Simulation summary

HSEsol run on (1 0 0) tetragonal Rb2RuCl5Br surface (I4mm), 3.5 Å thick film finished: calculated energy gap = 1.78 eV
DFT-PBEsol run on monoclinic SnSiGeSe6 (C2) finished: electron band mass = 0.27 m_e
optB88-vdW run on monoclinic Ti (C2/m), hafnium on a lattice site (site 1 of 2), site fraction 1/36 finished: density of states within about 0.4 eV of the Fermi energy = 1.474 states/eV per atom
AM05 run on cubic BaFeAl3 (Pm-3m), neutral carbon interstitial, 35-atom simulation cell finished: density of states within about 0.4 eV of the Fermi energy = 0.360 states/eV per atom
HSE06+D3(BJ) run on monoclinic PtSnV2Se8 (C2/m), 2D sheet, 1L (remark: doubtful) finished: calculated energy gap = 0.27 eV
HISS run on CdZn2O3 (Cc), (010) surface, 10.1 Å film finished: calculated energy gap = 2.88 eV
hybrid DFT (HSE06) run on Ru4IrPtNi2Al8 (Fmm2) (remark: doubtful: it includes the strain energy of another functional's geometry) finished: mixing energy relative to Ru2PtNiAl4 and Ru2IrNiAl4 in the Pmm2 structure = 2.837 meV per atom
DFT-PBEsol run on orthorhombic TeSeO4 (C222_1) finished: E_form = -0.90 eV per atom